Simulation summary

Formula	Symmetry	System	Theory	Remark	Result	lab value
PbS	-	(001)-oriented film, about 15 Å thick, with cadmium in place of the outermost lead	HSE06	-	calculated bandgap 0.16 eV	-
rock salt PbSe(110) slab	Fm-3m	film 4.3 angstroms in thickness	PBEsol	-	electron affinity 3.28 eV	PbSe (Fm-3m): electron affinity = 4.2 eV
CaCdF4(100) slab	Pmmn	film 7.8 angstroms in thickness	PBEsol+D3	-	electron affinity 2.95 eV	-
AsSbSeTe2	Imm2	-	PBEsol	-	N(E) within ~0.4 eV of EF 0.567 states/eV per atom	-
SnPbZrTiO6	Pmm2	-	LDA+U	doubtful: it relaxed to a cell whose proportions differ from the given one's by over 8%	atomic volume 13.2 A^3/atom	-
BN	P-6m2	two-dimensional crystal, 3-layer	LDA	-	electron affinity 1.79 eV	BN (cubic, F-43m): electron affinity = -0.3 eV
Mg2Ge2C2SeS	Fmm2	-	PBEsol	-	mixing energy relative to MgGeCS and MgGeCSe in the Pmm2 structure 2.754 meV atom⁻¹	-
TaNbAl6(010) slab	C2/m	film 3.8 angstroms in thickness	r²SCAN	-	N(E) within ~0.2 eV of EF 0.717 states/eV per atom	-